Simulation summary

formula	space group	method	volume [Å³/atom]
Cd3MgO4	Cmmm	r2SCAN	12.3